Simulation summary

Si(100)-(2×1), with one NH2 and one H on each dimer, and every NH2 on the same side of the row, loss peak (mostly the symmetric N-H stretch of NH2 bonded to Si) in the infrared difference spectrum (after less before, reacting groups only, field normal to the surface, 20 cm-1 line width) of the step N-H* + MoO2Cl2 → N-MoO2Cl* + HCl, 1.2 nm² cell
functional: r2SCAN+rVV10
remark: not checked against measurements; the product may have lower forms
IR intensity loss per cell (equivalent single line of the same peak height): 14 km/mol

SiO2 (amorphous, surface OH: 4.1 nm⁻²), loss peak (mostly the antisymmetric C-H stretch of CH3 bonded to C) in the infrared difference spectrum (after less before, reacting groups only, field normal to the surface, 20 cm-1 line width) of the step O-H* + O-Si(nPr)Cl2* → (O)2Si(nPr)Cl* + HCl (earlier: Si(nPr)Cl3 binds at O-H and loses Cl as HCl), 1.5 nm² per periodic cell
functional: r2SCAN+rVV10
remark: not checked against measurements; one small patch, and a learned potential made the glass; the product may have lower forms
IR intensity loss per cell (equivalent single line of the same peak height): 5.9 km/mol